{"compound": "TiMn2Al5", "space_group": "No. 139", "method": "r2SCAN meta-GGA", "net spin moment [Bohr magnetons per atom]": 0.69}